Calculations on CsTl2NpCl6 (space group P21/c, no. 14) with r²SCAN+U yield a Np magnetic moment of 3.71 Bohr magnetons.

With r²SCAN+rVV10, we obtain for AcNBr (space group C2/m, no. 12) a ⟨V_Bader⟩(Ac) of 23.3 Å3, a ⟨V_Bader⟩(N) of 13.8 Å3 and a ⟨V_Bader⟩(Br) of 39.2 Å3.

With r²SCAN+rVV10, we obtain for PbSnBr4 (space group C2/m) a NN Sn–Br separation of 2.99 Å and a NN Pb–Br separation of 3.03 Å.

With DFT-r2SCAN, we obtain for LaPO (space group Cmcm, no. 63) an ε2 at 0.5 eV excluding the intraband (Drude) term of 46, an ε2 at 0.75 eV excluding the intraband (Drude) term of 15, an ε2 at 1 eV excluding the intraband (Drude) term of 4.6, an ε2 at 1.25 eV excluding the intraband (Drude) term of 2.1, an ε2 at 1.5 eV excluding the intraband (Drude) term of 1.2 and an ε2 at 2 eV excluding the intraband (Drude) term of 0.62.

Calculations on Li2ThP2 (space group P-3m1, no. 164) with DFT-r2SCAN yield an effective mass of electrons of 0.77 m0.

Calculations on CrNiRu3 (space group P21/m, no. 11) with DFT-r2SCAN yield a PDOS(EF) of chromium 3d orbitals per eV per atom of Cr of 0.70, a PDOS(EF) of nickel 3d orbitals per eV per atom of Ni of 0.62 and a PDOS(EF) of ruthenium 4d orbitals per eV per atom of Ru of 0.60.

With DFT-HSE06, we obtain for LiPaSe2 (space group R-3m, no. 166) a calculated band-gap energy of 0.0 eV.

With DFT-r2SCAN, we obtain for MoPd6Ag (space group P4/mmm, no. 123) an ε2 at 3 eV excluding the intraband (Drude) term of 17 and an ε2 at 5 eV excluding the intraband (Drude) term of 5.6.

Calculations on SrLaRu2O6 (space group Pmn21, no. 31) with DFT-r2SCAN yield a density of states at the Fermi level of 0.34 per eV per atom.

With r²SCAN+rVV10, we obtain for C9H5ClFNO2S (space group P21/c, no. 14) an energy above the hull (EAH) of 338 meV/atom, an atomization energy per atom of 5.09 eV per atom and a volumetric mass density of 1.85 g/cm^3.

Calculations on BaCaBe2(BO3)2F2 (space group P-3c1, no. 165) with DFT-r2SCAN yield a NN B–O separation of 1.38 Å, a NN Be–F separation of 1.61 Å, a NN Ca–O separation of 2.36 Å and a NN Ba–F separation of 2.74 Å.

Calculations on CaLa5Sn3 (space group P63/mcm) with DFT-r2SCAN yield a ⟨V_Bader⟩(Ca) of 17.9 Å3, a ⟨V_Bader⟩(La) of 27.8 Å3 and a ⟨V_Bader⟩(Sn) of 44.5 Å3.